Calculated properties

Calculations on a Mo atom (bonded to 2 O and 2 Cl, and to 2 Mo of the surface) of intact adsorbed MoO2Cl2 on adsorbate-free Mo (110) facet (coverage = 0.89/nm2) with r2SCAN ΔSCF on r2SCAN+rVV10 geometries (remark: its lab check passed, but had no case like this; partly dissociated, with a bond stretched by over 18%; at best metastable, as a reacted form is lower; less sure for a transition metal in a compound) yield a Mo 3d5/2 BE (vs. E_F, one-point calibration to experiment) of 228.10 eV, a ΔE_B(Mo 3d5/2) relative to the substrate line of 0.20 eV, an initial-state term of ΔE_B(Mo 3d5/2) relative to the substrate line of 0.47 eV and a Mo 3d5/2 core-level shift from the substrate line (final-state part only) of -0.27 eV.